Calculated properties

r2SCAN run on Ca2SeS2 (C2/m) finished: hole mass (harmonic mean over directions) = 0.604 m_e
r2SCAN run on Cd2PbSe3 (Imm2) (remark: doubtful) finished: hole mass (harmonic mean over directions) = 0.599 m_e